r²SCAN+rVV10 predicts that the band of the Si-H stretch of SiH bonded to two Cl and Ge (one mode per cell) at the reacting site after the step SiH2Cl2(g) → SiHCl2* + H* (at the two atoms of one dimer (bare Ge and bare Ge)) on clean Ge(001)-(2×1) surface (cell area 2.6 nm²) (remark: not checked against measurements; the product may have lower forms) has an infrared band strength per cell for out-of-plane polarisation of 0.7 km/mol.
PBEsol predicts that the band of the antisymmetric deformation of CH3 bonded to Ru and Si (mixed with the antisymmetric deformation of CH3 bonded to Si; the higher in wavenumber of 2 such; 2 modes per cell) at the reacting site before the step Cl* + SiMe3* → SiMe3Cl (earlier: SiMe3Cl dissociates at its bond to Cl) on adsorbate-free Ru(0001) (cell area 1.0 nm²) (remark: not checked against measurements) has an infrared band strength per cell for out-of-plane polarisation of 0.3 km/mol.
PBEsol predicts that the band of the rock of CH2 bonded to C and N (mixed with the rock of CH3 bonded to C; the 2nd highest in wavenumber of 3 such; one mode per cell) at the reacting site after the step O-H* + Hf(NEt2)4 → O-Hf(NEt2)3* + HNEt2 on hydroxylated α-cristobalite SiO2(101) (single silanols, 4.9 OH/nm²) (cell area 1.6 nm²) (remark: not checked against measurements; the product may have lower forms; rough, from few k-points) has an infrared intensity per cell, sum of the two in-plane polarizations of 11 km/mol.
PBEsol predicts that the band of the skeletal bend at N bonded to two C, Ir and Ti (mixed with the symmetric Ti-N stretch of N bonded to two C, Ir and Ti; rock of CH3 bonded to N; the higher in wavenumber of 2 such; one mode per cell) at the reacting site after the step Ti(NMe2)4 → Ti(NMe2)3* + NMe2* on adsorbate-free Ir(111) (cell area 1.0 nm²) (remark: not checked against measurements; the product may have lower forms) has an infrared band strength per cell for out-of-plane polarisation of 4.1 km/mol.